BaZn2Sn2, slab model of the (100) surface, approx. thickness 7 Å, Rb instead of the outermost Ba
functional: PBEsol
electron work function: 3.75 eV